At the HSE06 level, NaYZrS4 (P2/m) shows a theoretical minimum direct band gap of 2.01 eV.
At the HSE06 level, Au3TeI (R3m, no. 160) shows a theoretical band gap of 3.34 eV.